DFT-HSE06 gives hafnium incorporated on the niobium sublattice (4-fold site) in NaNb$_{3}$O$_{8}$ in Pmmn (1 in 12) a computed widest gap near the Fermi level of 2.251 eV, a computed gap between filled and empty levels of 1.739 eV, a net spin moment of the cell of 1 μB and a largest spin moment on one atom of 0.455 μB.

DFT-r2SCAN gives antimony incorporated on the phosphorus sublattice in CaAuP in P6$_{3}$/mmc (1 in 8) a lattice constant a of 4.313 Å, a lattice constant c of 8.002 Å, a mean distance from the doped site to its 3 nearest neighbours of 2.661 Å and a change in volume per atom of 3.059 %.

DFT-HSE06 gives La$_{2}$ScRh$_{4}$P$_{3}$ in P$\bar{4}$m2 a density of states within about 0.4 eV of the Fermi level of 0.355 states/eV per atom.

DFT (LDA) predicts that a (001) film of CsLiPbSe2 (about 10 Å thick (on the ordered crystal's own axes), with K for the outermost Cs) has an ionization potential of 4.3 eV.

DFT-HSE06 predicts that the (001) surface of BaCdS2 in Pnma (13.8 Å film) (remark: doubtful: it includes the strain energy of another functional's geometry) has a surface energy of 0.5 J/m².

DFT-PBEsol gives the (1 0 1) face of Ti$_{3}$Pd$_{2}$ in P4/mmm (5.6 Å film) a net moment of 0.2 μB per atom.

MS-B86bl gives Sc$_{3}$AuIn$_{2}$ in P4/mmm a density of states within about 0.4 eV of the Fermi level of 0.811 states/eV per atom.

DFT-HSE06 gives a film with its surfaces parallel to the (11$\bar{2}$0) planes of InAu$_{2}$SbBi$_{2}$ (about 9 Å thick (on the ordered crystal's own axes), with Ag for the outermost In) a work function of 4.3 eV.

DFT-HSE06 gives a neutral tellurium monovacancy (site 3 of 8) in BeCd$_{2}$Zn$_{5}$Te$_{8}$ in R3m (48-atom cell, from the pure elements) a defect formation energy of 3.1 eV.

MS1 predicts that the (100) surface of AgSbSe3 in C2/m (6.8 Å film) (remark: doubtful: it includes the strain energy of another functional's geometry) has a surface energy of 0.1 J/m².

DFT-HSE06 predicts that the (11$\bar{2}$0) face of ordered ScTe$_{0.5}$Se$_{0.5}$ in P$\bar{6}$m2 (9.7 Å film) has a computed band gap of 0.0 eV.

rev-vdW-DF2 gives nickel incorporated on the copper sublattice in CoCuAl$_{2}$ in Fm$\bar{3}$m (1 in 8) (remark: doubtful: it includes the strain energy of another functional's geometry) a substitution energy of -1.0 eV.